{"compound": "PdZrWSe6", "system": "2D form", "method": "HSE06", "remark": "doubtful", "work function [eV]": 5.72}
{"compound": "tetragonal Pt8Te(001) surface", "space_group": "#139", "system": "4.0 Å film", "method": "r2SCAN+SOC", "remark": "doubtful", "density of states within about 0.2 eV of the Fermi level [states/eV per atom]": 1.240}